Calculated properties

[LDA] layered hexagonal (held flat) GaN with Mg on 8.33% of the cation sites and Hf on 8.33% of the cation sites, clamped to the wurtzite phase's (0001) plane at 0% biaxial strain, one quasi-random Ga40Mg4Hf4N48 cell (remark: not checked against measurements): energy relative to the wurtzite film = 437.1 meV per formula unit
[G0W0@ωB97X-D3(BJ)//ωB97X-D3(BJ)] gaseous Zn(CH2tBu)Cl, name: chloro(neopentyl)zinc: electron binding energy of occupied level 1, numbered downward from the highest with degenerate levels taken together = 10.1 eV
[r²SCAN] an O vacancy with added F near the interface of orthorhombic Hf0.5Zr0.5O2(100) on amorphous SiO2, 1.9 Å into the amorphous SiO2 from interface 1 (remark: one site in one model; shallow levels aren't counted): most stable charge state for E_F at the valence band maximum of orthorhombic Hf0.5Zr0.5O2 = 1 e, q_stable at E_F = E_CBM of orthorhombic Hf0.5Zr0.5O2 = -1 e
[rev-vdW-DF2//r2SCAN+rVV10] Cl-terminated α-cristobalite SiO2(101) (4.9 Cl nm⁻²), etch step (*O)3SiCl + HF(g) + H2O(g) → (*O)2SiClF + *OH + H2O(g) (HF breaking the Si-O back bond, with H2O as the proton's relay), cell area 1.63 nm² (remark: not checked against measurements; a better way to the gas may need less; the product is barely a minimum): desorption energy of the gas-phase product = 0.33 eV